gaseous CrF4 (name: chromium tetrafluoride) was studied in ωB97M-V//ωB97X-D3(BJ) (remark: not checked against measurements), where its vertical electron affinity equals 2.16 eV, its EA_ad equals 3.47 eV and its anion vertical electron detachment energy (VEDE) equals 4.65 eV.
A full inhibitor layer of hexanethiol (bound by HexSH + OH* → C6H13S* + H2O) on amorphous SiO2 with 4.1×10¹⁴ OH/cm² (grafting density 3.4 molecules/nm², 1.45 nm² simulation cell) was studied in optB88-vdW//r2SCAN+rVV10 (remark: r2SCAN+rVV10 missed its lab check on layers' densities and losses; one patch of a glass that a learned potential made; the full layer is unfavourable at 200 °C and 100 Pa; the slab has a lower form; this layer may not form), where its average reaction energy per molecule equals 0.00 eV and its reaction energy for re-adsorption of the most weakly bound molecule equals 0.03 eV.
H2Se/β-Si3N4(0001) with 6.0 NH2 and 6.0 NH per nm² (undissociated, 0.67 molecules/nm²) was studied in r2SCAN+rVV10 (remark: at best metastable, as a reacted form is lower in r2SCAN+rVV10), where its Bader net charge on the adsorbed molecule or its fragments equals -0.03 e and its vacuum level shift upon adsorption equals 0.20 eV.
Within HSE06 on r2SCAN geometries, an O atom (neighbours Ga at 1.91 Å (which has 3 O), Zn at 1.95 Å (4 O), Ga at 1.96 Å (5 O), Zn at 2.04 Å (4 O); 2.73 Å from the defect) at an O vacancy (charge +1; the missing O was bonded to 1 In, 1 Ga and 1 Zn; nearest metals Ga at 2.0 Å, Zn at 2.2 Å, In at 2.3 Å, In at 2.9 Å and Zn at 3.2 Å) in amorphous In-Ga-Zn oxide (In:Ga:Zn = 2:1:3) (remark: a learned potential made the glass; this form is never the stable one in HSE06) is found to have a l = 0 component of the spin population in the atom's PAW augmentation sphere of 0.005 electrons and a p-electron spin moment of the atom within its PAW sphere of 0.039 electrons.
Within r2SCAN-D4//PBE0-D3(BJ), the gas-phase reaction AgCl(vtms) → AgCl + SiMe3(vinyl) (vtms: vinyltrimethylsilane) (remark: not checked against measurements) is found to have a bond dissociation enthalpy, ΔH_298 of 146.4 kJ mol⁻¹.
dissociative electron ionisation of an isolated AsH2I molecule into AsH2⁺, atomic iodine and 2 outgoing electrons was studied in ωB97M-V//ωB97X-D3(BJ) (remark: not checked against measurements), where its thermodynamic threshold energy at 0 K equals 11.26 eV.
Within ωB97M-V/SMD//B3LYP-D4, Ge–N bond cleavage in Ge(OH)3-NH2 (a cluster model of an oxidized germanium nitride surface) by HF2⁻ in aqueous solution (3 extra explicit H2O, [etchant] = 1 M, associative pathway) (remark: this method missed its lab check) is found to have a Gibbs energy change ΔG for forming the prereaction complex from the separated reactants at 25 °C of 15.8 kJ mol⁻¹, a ΔG‡(TS1) vs. separated reactants (Ge–F formation, 25 °C) of 27.1 kJ mol⁻¹, a Gibbs free energy at 25 °C of adduct intermediate Int1 referenced to the infinitely separated reactants of -26.3 kJ mol⁻¹, a ΔG_TS2 relative to the free reactants (Ge-F bond forming, T = 25 °C) of -0.9 kJ mol⁻¹, a Gibbs energy ΔG of the 2nd intermediate (addition complex) relative to the infinitely separated reactants at 25 °C of -33.5 kJ mol⁻¹ and a Gibbs free energy of TS3 (Ge-N bond cleavage) relative to the separated reactants at 25 °C of -6.4 kJ mol⁻¹.
Within PBE0-D3(BJ)//ωB97X-D3(BJ), the gas-phase ion-pair dissociation e⁻ + OsOCl4 → OsOCl3⁺ + Cl⁻ + e⁻ (remark: not checked against measurements) is found to have a thermodynamic threshold energy at 0 K of 7.97 eV.
Within ωB97M-V/SMD//B3LYP-D4, the second transition state in the aqueous oxidation of the Ge-H bond of Ge(GeH3)2F-H (a cluster model of germanium) by H2O2 (3 further explicit waters, etchant at 1 mol/L, multistep oxidation; at this point: H-O forms, Ge-H breaks and O-O breaks) (remark: probably too high, as this functional overestimates saddles with a long O-O bond) is found to have a Ge-H WBO (bond to leaving group) of 0.68, an IAO net charge q(Ge) of the central atom of 0.70 e and a charge of the departing H atom in the intrinsic atomic orbital basis of -0.03 e.
An In atom (bonded to 5 O and 1 H; to 6 O without the defect; 2.30 Å from the defect) at an O vacancy holding two H (charge +2; as one H on metal and a hydroxyl; the missing O was bonded to 3 In and 1 Ga; nearest metals Ga at 1.8 Å, In at 2.3 Å, In at 2.5 Å, In at 2.5 Å and Ga at 3.6 Å) in a-InGaZnO (In:Ga:Zn = 2:1:2) was studied in r²SCAN (remark: not checked against measurements; a learned potential made the glass; without the cell's charged background, about 0.2 eV higher per unit of positive charge; with the core hole its sign may differ), where its initial-state ΔBE(In 1s) vs. the In mean in the defect-free film equals 0.12 eV and its defect-induced initial-state shift in the In 1s binding energy of the same atom equals 0.51 eV.
Within HSE06 on r2SCAN geometries, an O atom (bonded to 2 Ga and 1 Zn; 2.72 Å from the defect) at interstitial H (charge -1; as H on metal; nearest metals Ga at 1.6 Å, Ga at 3.3 Å, Zn at 3.5 Å, Zn at 3.5 Å and Ga at 3.6 Å) in low-density a-InGaZnO4 model with ρ = 4.75 g·cm⁻³ (remark: such values missed their lab check; a learned potential made the glass; usually not the lowest form at this charge; includes a lasting rearrangement of the glass) is found to have a nuclear quadrupole coupling constant C_Q of ¹⁷O of 5.77 MHz.
Tetrakis(dimethylamido)hafnium adsorbed on a full inhibitor layer of bis(dimethylamino)dimethylsilane (bound by SiMe2(NMe2)2 + 2 H* → SiC4H13N* + C2H7N; 2.0 per nm²) on amorphous WO3 with 4.1 OH per nm² (a model of tungsten's native oxide) (1.46 nm² cell) was studied in transition-state theory on rev-vdW-DF2//r2SCAN+rVV10 (remark: not checked against measurements; one patch of a glass that a learned potential made; other bonds change too; with estimated vibrations), where its decadic logarithm of the molecular desorption rate constant in s⁻¹ at 150 °C equals 12.6.